DFT results

Within ωB97M-V//ωB97X-D3(BJ), Br⁻ formation from gas-phase CaBr<sub>2</sub>⁻ by neutral loss of CaBr (remark: not checked against measurements) is found to have a dissociation energy at 0 K of 2.16 eV. Within HSE06 ΔSCF on r2SCAN geometries, an O atom (neighbours Zn at 1.91 Å (which has 4 O), In at 2.16 Å (5 O), In at 2.24 Å (6 O), In at 2.33 Å (6 O)) in amorphous In-Ga-Zn oxide (In:Ga:Zn = 3:2:1) (defect-free, quenched sample 2) (remark: not checked against measurements; a learned potential made the glass) is found to have a core-level O 1s binding-energy shift (relative to its element's mean in the defect-free film) of -0.02 eV. Interstitial F in InGaZnO4 in P2/m (with its cations ordered, net spin 2 μB at charge +1 and 1 μB at charge 0, in a metastable form at charge 0) was studied in HSE06 + one-dimensional multiphonon theory (remark: the same atoms are lower as another defect; the carrier changes its orbital on the way; from an extrapolated curve; other routes probably dominate; such values missed their lab check badly, and real capture can be far faster), where its direct multiphonon capture cross-section at 300 K (electron capture at charge +1) equals 4.7e-18 cm², its direct multiphonon capture cross-section at 150 K (electron capture at charge +1) equals 9e-19 cm², its direct multiphonon capture cross-section at 450 K (electron capture at charge +1) equals 1.3e-17 cm², its direct multiphonon capture coefficient at 300 K (electron capture at charge +1) equals 1.1e-10 cm³/s and its activation energy of the capture cross-section near 300 K (electron capture at charge +1) equals 0.07 eV. Within HSE06 on r2SCAN+rVV10 geometries, wurtzite AlN with 2.08% Be on the cation sublattice and 2.08% O on the anion sublattice (stress-free, one quasi-random Al47BeN47O cell, lowest unconstrained path found for polarization reversal in 48 formula units) (remark: not checked against measurements) is found to have a switching barrier of 88.2 meV per formula unit. Within r²SCAN, an O atom (bonded to 2 In and 2 Zn at 1.91 to 2.27 Å) in amorphous In-Ga-Zn oxide (In:Ga:Zn = 5:1:3) (defect-free, quenched sample 2) (remark: such values missed their lab check; a learned potential made the glass) is found to have a quadrupole coupling C_Q of ¹⁷O of 2.04 MHz and a field-gradient asymmetry η of 0.80. decomposition of adsorbed Co(CH<sub>2</sub>CHCH<sub>2</sub>)(CO)<sub>3</sub> to adsorbed Co(CH<sub>2</sub>CHCH<sub>2</sub>)(CO)<sub>2</sub> and adsorbed CO on Co/Si-terminated CoSi(100) was studied in RPBE//rev-vdW-DF2, where its activation barrier from the adsorbed reactant equals 0.05 eV and its energy of the transition state relative to the gas-phase reactant equals -0.12 eV. calcium-doped wurtzite ZnO (8.33% of cation sites) ((0001) film at 0% biaxial strain, one quasi-random Zn44Ca4O48 cell, single domain) was studied in r²SCAN (remark: not checked against measurements), where its piezoelectric constant e33 equals 1.43 C/m², its piezoelectric constant e31 equals -0.63 C/m², its piezoelectric constant e15 equals -0.47 C/m² and its piezoelectric constant e31,f of a clamped film equals -1.48 C/m². Within HSE06 on r2SCAN+rVV10 geometries, Si-for-Hf substitution at the (010)-plane 180° ferroelectric domain wall in o-phase (Pca2_1) HfO<sub>2</sub> (with the tetragonal pattern reversed and the polar layers in register, which is locally Pbca, charge 0, defect at (0, 0, 0) of the non-polar parent's cell, one defect per 53 Å² of wall, wall moving with oxygen staying in its cation tetrahedron) (remark: not checked against measurements) is found to have a barrier for the wall to step through the defect (easier direction) of 1.158 eV, a barrier for the wall to step through the defect (harder direction) of 1.613 eV, a highest overall climb for the wall to pass the defect (easier direction) of 1.941 eV, a highest overall climb for the wall to pass the defect (harder direction) of 1.942 eV and a barrier for the same area of wall without the defect of 1.934 eV. the S_Ti defect 4.7 Å beneath the Si-terminated (111) surface of C54-TiSi<sub>2</sub> (axes a < b < c, S relaxes off the site) was studied in RPBE on rescaled rev-vdW-DF2 geometries (remark: the same calculation in rev-vdW-DF2 missed its lab check on pure metals; the clean surface is partly reconstructed), where its substitution energy (S taken from gaseous H2S minus H2, Ti returned to solid Ti) equals 4.21 eV. Within PBEsol ΔSCF on r2SCAN+rVV10 geometries, a surface Hf atom (bonded to 6 O, and to O of the adsorbate; 1.8 Å below the adsorbate-free surface's top heavy atom; one of 2 alike) beside reacted EtCOOH (split into C3H5O2 (on Hf) and H (on O)) on hydroxylated m-HfO<sub>2</sub>(-111) with terminal and bridging OH coverages of 2.3 and 2.3 nm⁻² (coverage 0.76 per nm²) (remark: its lab check passed, but had no case like this; other products may be lower; less sure for a transition metal in a compound) is found to have a core-level Hf 4f7/2 binding-energy shift (relative to the substrate's own line) of 0.11 eV. Bis(ethylcyclopentadienyl)ruthenium adsorbed on a full inhibitor layer of butylphosphonic acid (bound by BuPO3H2 → PC4H10O3* + ½ H2; 5.4 per nm²), less one molecule per cell, on clean tungsten (110) surface (1.48 nm² cell) was studied in transition-state theory on r2SCAN+rVV10 (remark: not checked against measurements; the reference layer relaxed to a lower form; with estimated vibrations), where its log10 of the rate constant of molecular desorption in s⁻¹ (150 °C) equals 12.7. Within B3LYP-D4/C-PCM, the second transition state in the aqueous cleavage of the Si-O bond of Si(OSiH3)2(CH3)-OSiH3 (a cluster model of a low-k organosilicate) by H3PO4 (3 further explicit waters, etchant at 1 mol/L, associative path; at this point: Si-O breaks and H transfer) is found to have a Si-O distance (bond to the leaving group) of 1.841 Å and a magnitude of the imaginary frequency of 170 cm-1.